DFT results

We ran r2SCAN meta-GGA on Ca4MgPb3 in I4/mcm and found that its formation energy is -0.64 eV/atom.
Experimentally, B2Ta (P6/mmm) has a formation enthalpy of -209.3 kJ/mol, or -0.7231 eV/atom (298 K). We ran DFT (PBEsol) on AlB2-type B2Ta in P6/mmm, hexagonal and found that its formation energy is -0.72 eV/atom.